rev-vdW-DF2//r2SCAN+rVV10 run on Si(110):H (1 H per top Si), etch step (*Si)SiF3 + H2O(g) → *SiH + SiF3(OH)(g) (H2O breaking the last Si-Si back bond; once the site has reacted with 2 HF), simulation box with 1.25 nm² in-plane area (remark: r2SCAN+rVV10 missed its lab check on barriers; may include the relief of strain in an etched pit) finished: backward activation energy E_a,b (adsorbed products as reference) = 3.35 eV
r2SCAN+rVV10 run on clean Ge(001)-2×1, reaction BH3(g) → BH2* + H* (dissociative adsorption; BH2 goes to the Ge atom and H to the Si atom) at the two atoms of one dimer (bare Ge and bare Si), 2.56 nm² cell (remark: this method missed its lab check on barriers; other bonds change too) finished: E_a,rev = 0.26 eV